First-principles data

We ran HSE06 ΔSCF on r2SCAN+rVV10 geometries on a Ga atom (in C4H10Ga; bonded to 2 C, and to 2 O of the surface) of the adsorbed product of the step O-H* + GaEt3 → O-GaEt2* + C2H6 on OH-terminated α-cristobalite SiO₂(101) bearing 4.9 single Si–OH groups per square nanometer (coverage 0.61 per nm²) (remark: its lab check passed, but had no case like this; its calibration, in a metal, may not carry over; the product may have lower forms) and found that its BE(Ga 2p3/2) relative to E_vac of the surface prior to adsorption (single-line experimental calibration) is 1122.78 eV.
We ran HSE06 ΔSCF on r2SCAN+rVV10 geometries on a surface Ga atom (bonded to 4 O; 4.7 Å below the adsorbate-free surface's top heavy atom) beside intact adsorbed TaCl5 on amorphous InGaZnO₄ with a surface OH density of 6.9 nm⁻² (coverage 0.86 per nm²) (remark: its lab check passed, but had no case like this; one small patch, and a learned potential made the glass; the surface is metastable, as it has a lower form; its calibration, in a metal, may not carry over; at best metastable, as a reacted form is lower; a bond of the surface opens) and found that its BE(Ga 2p3/2) relative to E_vac of the surface prior to adsorption (single-line experimental calibration) is 1121.71 eV.
When GaN(0001), with H on three in four of the top Ga atoms is calculated with PBEsol ΔSCF on r2SCAN+rVV10 geometries (remark: its lab check passed, but had no case like this; the slab has an unscreened polarization field; its calibration, in a metal, may not carry over), the BE(Ga 2p3/2) relative to E_vac for interior atoms ~4 Å beneath the surface (single-line experimental calibration) is 1122.60 eV.
When a surface Ga atom (bonded to 3 As, and to Br of the adsorbate; 0.2 Å below the adsorbate-free surface's top heavy atom) beside reacted HBr (split into Br (on Ga) and H (on As)) on bare (110) face of GaAs (coverage 0.74 per nm²) is calculated with r2SCAN ΔSCF on r2SCAN+rVV10 geometries (remark: its lab check passed, but had no case like this; its calibration, in a metal, may not carry over; other products may be lower), the BE(Ga 2p3/2) relative to E_vac of the surface prior to adsorption (single-line experimental calibration) is 1121.57 eV.
When a surface Ga atom (bonded to 4 O; 0.7 Å below the adsorbate-free surface's top heavy atom) beside reacted EtSH (split into C2H5S (on Ga) and H (on O)) on bare (010) β-Ga₂O₃ (coverage 0.73 per nm²) is calculated with r2SCAN ΔSCF on r2SCAN+rVV10 geometries (remark: its lab check passed, but had no case like this; the surface is metastable, as it has a lower form; its calibration, in a metal, may not carry over; other products may be lower), the BE(Ga 2p3/2) relative to E_vac of the surface prior to adsorption (single-line experimental calibration) is 1124.09 eV.
We ran r2SCAN ΔSCF on r2SCAN+rVV10 geometries on a Ga atom (bonded to 3 C, and to O of the surface) of intact adsorbed GaEt3 on clean α-Al₂O₃(0001) slab (coverage 0.73 per nm²) (remark: its lab check passed, but had no case like this; its calibration, in a metal, may not carry over; at best metastable, as a reacted form is lower) and found that its BE(Ga 2p3/2) relative to E_vac of the surface prior to adsorption (single-line experimental calibration) is 1122.33 eV.